## AgBa$_{2}$Fe$_{2}$N$_{3}$ (space group Cc, No. 9)
MACE-MPA-0 (machine-learned potential) results
lowest zone-center optical phonon frequency (negative if imaginary): 58.03 cm⁻¹

## Mn<sub>6</sub>C (space group P-31m)
MACE-MPA-0 (machine-learned potential) results
lowest zone-center optical phonon frequency (negative if imaginary): 109.0 cm⁻¹

## ScGdP<sub>2</sub> (space group R-3m)
MACE-MPA-0 (machine-learned potential) results
lowest zone-center optical phonon frequency (negative if imaginary): 138.0 cm⁻¹

## W<sub>2</sub>ZrNbC<sub>4</sub> (space group P2/m)
PET-OMAD-S (machine-learned potential) results
lowest zone-center optical phonon frequency (negative if imaginary): -116.4 cm⁻¹

## Al<sub>2</sub>Co<sub>3</sub>W (space group P4/mmm)
MACE-MPA-0 (machine-learned potential) results
lowest zone-center optical phonon frequency (negative if imaginary): 99.98 cm⁻¹

## Sn<sub>2</sub>CdPbS<sub>4</sub> (space group Imma)
PET-OMat-S (machine-learned potential) results
lowest zone-center optical phonon frequency (negative if imaginary): -27.38 cm⁻¹

## Co<sub>3</sub>PdSiGe<sub>3</sub> (space group Cm)
PBEsol results
lowest zone-center optical phonon frequency (negative if imaginary): 82.14 cm⁻¹

## Ir<sub>4</sub>Cu<sub>3</sub> (space group I4/mmm)
MACE-MPA-0 (machine-learned potential) results
lowest zone-center optical phonon frequency (negative if imaginary): 51.93 cm⁻¹

## CuTi<sub>4</sub>Te<sub>8</sub> (space group F-43m)
PBEsol results
lowest zone-center optical phonon frequency (negative if imaginary): 68.06 cm⁻¹

## TeAsI (space group P3m1)
vdW-DF3-opt1 results
lowest zone-center optical phonon frequency (negative if imaginary): 73.27 cm⁻¹

## Pt<sub>5</sub>IrWTa (space group Amm2)
PBEsol results
lowest zone-center optical phonon frequency (negative if imaginary): 80.86 cm⁻¹

## CrSrF<sub>6</sub> (space group Fm-3m)
r2SCAN results
remark: doubtful: the run may have ended in a false, metastable or unconverged electronic or spin state
lowest zone-center optical phonon frequency (negative if imaginary): -844.0 cm⁻¹

## Au<sub>2</sub>SrP<sub>2</sub> (space group I4/mmm)
PBEsol results
lowest zone-center optical phonon frequency (negative if imaginary): -50.54 cm⁻¹

## PbFe2ZrO6 (space group R32)
SevenNet-0 (machine-learned potential) results
lowest zone-center optical phonon frequency (negative if imaginary): -239.4 cm⁻¹

## ZnPtVLi (space group F-43m)
N12 results
lowest zone-center optical phonon frequency (negative if imaginary): 194.9 cm⁻¹

## Al<sub>4</sub>GaAs<sub>2</sub>Sb<sub>3</sub> (space group I-4m2)
PBEsol results
lowest zone-center optical phonon frequency (negative if imaginary): 49.08 cm⁻¹